The reaction Al* + 3 F* + 2 Hacac(g) → Al vacancy + AlF(acac)2(g) + 2 HF(g) at a top Al atom (originally bonded to 3 F and 3 O) on surface-fluorinated α-Al2O3(0001), 10.2 F nm⁻² (restructured surface, 1.37 nm² supercell) was studied in HSE06-D3(BJ)//r2SCAN+rVV10 (remark: r2SCAN+rVV10 missed its lab check on which materials etch; the starting site has a lower form; the surface has many rebuilt forms, and lower ones may exist), where its overall reaction energy, normalised to the number of atoms removed equals 3.44 eV.